pristine Mo(110) compared with an amorphous Si3N4 surface carrying 4.3 NH2 and 4.3 NH groups per nm², initial uptake of MoOF4 after the inhibitor acetylacetone (enol) (100 Pa; a layer with a one-molecule gap in each cell wherever it stays), precursor pressure of 10 Pa by transition-state theory on rev-vdW-DF2//r2SCAN+rVV10 (no better than guessing on published processes) (remark: this method missed its lab check on sticking probabilities; first steps on ideal surfaces, not a film's selectivity; one patch of a glass that a learned potential made; the limits are for a further step that takes 1 s or no time; the slab has a lower form; this approach missed its lab check on selectivity; uptake on Mo(110) may be too high) => lower limit of log10 of the uptake-rate ratio Mo(110)/Si3N4 at 550 °C -1.4, orders of magnitude by which uptake on Mo(110) is faster than on Si3N4 at 550 °C, upper limit 0.2